First-principles data

crystal  symmetry  case  functional  remark  in-plane (⟂ c) effective diffusion activation energy at 300 °C, V vacancy mechanism, including formation and migration terms [eV]  Q_eff ⊥ c (300 °C, Al antisite-vacancy pair, formation + migration) [eV]  Q_eff ⊥ c (300 °C, V antisite-vacancy pair, formation + migration) [eV]  effective activation energy for Al interstitial-mediated diffusion in the basal plane at 300 °C (formation + migration) [eV]
Al3V  I4/mmm  0.2 at.% excess V, D022 structure  r2SCAN + dilute-defect thermodynamics  this method missed its lab check on diffusion in compounds; uses lower magnetic states in which it wasn't relaxed  6.16  9.82  2.51  6.36